According to vdW-DF-cx, O6 Pb2 Ti1 Zr1 (No. 99) has an energy relative to the Pmm2 structure of -9.56 meV/atom.